Simulation summary

AlSiP (space group P3m1); DD-r2SCANH; excess of the least direct gap over the band gap by DD-r2SCANH 1.04 eV
monoclinic SrMo$_{2}$O$_{7}$ (space group C2/c); DD-r2SCANH with spin-orbit coupling; excess of the least direct gap over the band gap by DD-r2SCANH 0.02 eV
perovskite-type RbNbO$_{3}$ (space group Amm2); DD-r2SCANH with spin-orbit coupling; excess of the least direct gap over the band gap by DD-r2SCANH 0.90 eV
InGaP2 (space group Pmc21); DD-r2SCANH with spin-orbit coupling; excess of the least direct gap over the band gap by DD-r2SCANH 0.00 eV
triclinic BaSiO$_{3}$ (space group P-1); DD-r2SCANH with spin-orbit coupling; excess of the least direct gap over the band gap by DD-r2SCANH 0.00 eV
tetragonal Ge$_{3}$Si (space group I-42d); DD-r2SCANH with spin-orbit coupling; excess of the least direct gap over the band gap by DD-r2SCANH 0.16 eV
orthorhombic RbCuTeS$_{3}$ (space group Pbca); DD-r2SCANH with spin-orbit coupling; excess of the least direct gap over the band gap by DD-r2SCANH 0.00 eV
MgGe2F6 (space group Pmn21); DD-r2SCANH with spin-orbit coupling; excess of the least direct gap over the band gap by DD-r2SCANH 0.02 eV
tetragonal Cu$_{2}$BeO$_{2}$ (space group I4/mmm); DD-r2SCANH with spin-orbit coupling; excess of the least direct gap over the band gap by DD-r2SCANH 0.45 eV
tetragonal ZnGa$_{2}$SnN$_{4}$ (space group P-42m); DD-r2SCANH with spin-orbit coupling; excess of the least direct gap over the band gap by DD-r2SCANH 0.00 eV
anatase-type SnO2 (space group I41/amd); DD-r2SCANH with spin-orbit coupling; excess of the least direct gap over the band gap by DD-r2SCANH 0.50 eV
orthorhombic Al$_{2}$SiO$_{5}$ (space group Pmmn); DD-r2SCANH; excess of the least direct gap over the band gap by DD-r2SCANH 0.00 eV
TlTbF4 (space group P3m1); DD-r2SCANH (remark: 4f levels left out); excess of the least direct gap over the band gap by DD-r2SCANH 0.21 eV
calcite CaCO$_{3}$; DD-r2SCANH; excess of the least direct gap over the band gap by DD-r2SCANH 0.33 eV
CuSi2BP4 (space group I-42m); DD-r2SCANH with spin-orbit coupling; excess of the least direct gap over the band gap by DD-r2SCANH 0.04 eV
monoclinic NaAsS$_{2}$ (space group Cc); DD-r2SCANH with spin-orbit coupling; excess of the least direct gap over the band gap by DD-r2SCANH 0.00 eV
monoclinic MgMoO$_{4}$ (space group C2/m); DD-r2SCANH with spin-orbit coupling; excess of the least direct gap over the band gap by DD-r2SCANH 0.00 eV
thiogallate-type CdAl$_{2}$S$_{4}$; DD-r2SCANH with spin-orbit coupling; excess of the least direct gap over the band gap by DD-r2SCANH 0.04 eV
trigonal WO$_{3}$ (space group P31m); DD-r2SCANH with spin-orbit coupling; excess of the least direct gap over the band gap by DD-r2SCANH 0.58 eV
high-temperature BaGeO$_{3}$; DD-r2SCANH with spin-orbit coupling; excess of the least direct gap over the band gap by DD-r2SCANH 0.05 eV
monoclinic HfZrS$_{6}$ (space group Pm); DD-r2SCANH with spin-orbit coupling; excess of the least direct gap over the band gap by DD-r2SCANH 0.07 eV
MgAl2SiN4 (space group Cmc21); DD-r2SCANH; excess of the least direct gap over the band gap by DD-r2SCANH 0.02 eV
monoclinic Fe$_{7}$Ga$_{5}$Al$_{19}$ (space group Pm); DD-r2SCANH with spin-orbit coupling; excess of the least direct gap over the band gap by DD-r2SCANH 0.32 eV
rhombohedral Ca$_{2}$Pt$_{3}$O$_{8}$ (space group R-3m); DD-r2SCANH with spin-orbit coupling; excess of the least direct gap over the band gap by DD-r2SCANH 0.16 eV
orthorhombic MgZrSb$_{2}$O$_{8}$ (space group Immm); DD-r2SCANH with spin-orbit coupling; excess of the least direct gap over the band gap by DD-r2SCANH 0.00 eV
hexagonal tungsten bronze-type AlF$_{3}$; DD-r2SCANH; excess of the least direct gap over the band gap by DD-r2SCANH 0.00 eV
TlGa2I3 (space group P21/m); DD-r2SCANH with spin-orbit coupling; excess of the least direct gap over the band gap by DD-r2SCANH 0.00 eV
AlHF2 (space group C2/c); DD-r2SCANH; excess of the least direct gap over the band gap by DD-r2SCANH 0.00 eV
tetragonal RhSnSbO$_{6}$ (space group P4$_{2}$nm); DD-r2SCANH with spin-orbit coupling; excess of the least direct gap over the band gap by DD-r2SCANH 0.12 eV
BeP2 (space group C2/c); DD-r2SCANH; excess of the least direct gap over the band gap by DD-r2SCANH 0.11 eV
BeGa2Se4 (space group I-4); DD-r2SCANH with spin-orbit coupling; excess of the least direct gap over the band gap by DD-r2SCANH 0.00 eV
tetragonal LiHgPS$_{4}$ (space group I-4); DD-r2SCANH with spin-orbit coupling; excess of the least direct gap over the band gap by DD-r2SCANH 0.23 eV